According to r²SCAN+D3(BJ), lutetium oxybromide (Pmmn) (in the unit cell of ScOBr) has a hole mass (harmonic mean over directions) of 0.717 m_e.
According to MACE-MPA-0 (machine-learned potential), MnCoNi2Al4 (P4/mmm) has a volume of 12.1 Å³/atom.
At the DFT-r2SCAN level, Ni₂Se₃ (R3̄m) (in the unit cell of Pd₂Se₃) shows a density of states within about 0.2 eV of the Fermi level of 0.700 states/eV per atom.
According to DFT-r2SCAN, ordered Hf₀.₂₅Zr₀.₇₅O₂ (C222) has a density of 5.637 g/cm³, a mean distance to the nearest neighbour of 2.065 Å, a lattice constant a of 5.665 Å, a lattice constant b of 10.65 Å, a lattice constant c of 5.665 Å and a mean distance from the Zr site to its 6 nearest neighbours of 2.100 Å.
According to r²SCAN-L, Ti₄Mn₃Fe (P4/mmm) (+1% equibiaxial strain in (100)) has a density of states within about 0.2 eV of the Fermi level of 1.002 states/eV per atom.
According to MACE-MPA-0+D3(BJ) (machine-learned potential), C₃H₅ClN₂S (P2₁/c) (remark: doubtful: it relaxed to a cell whose proportions differ from the given one's by over 8%) has a shear modulus (Hill average) of 5.45 GPa, a Young's modulus (Hill average) of 14.55 GPa and a Poisson's ratio (Hill average) of 0.336.
According to PET-OMAD-S (machine-learned potential), ordered NaIn₀.₅Ga₀.₅Te₂ (I4̄2m) has a lowest optical phonon at the zone centre (negative if imaginary) of 29.89 cm⁻¹.
At the DFT-r2SCAN level, WCo₂Ni (P4/mmm) shows a formation energy of 0.12 eV/atom.